DFT results

1. ordered Sc₀.₅Ga₀.₅N (Pmmn): GGA-PBEsol V/N 10.3 Å3/atom
2. HgZn₃Te₂Se₂ (Cm): GLLB-SC CBM effective mass 0.07 mₑ
3. AgCuNiSn (F4̄3m), (110) surface, slab thickness = 6.7 Å: GGA-PBE (remark: doubtful) near-Fermi-level density of states (DOS, window half-width ≈ 0.2 eV) 0.517 states/eV per atom
4. TiW₅ (Cmmm), (010) surface, slab thickness = 20.2 Å: GGA-PBEsol computed band gap E_g 0.00 eV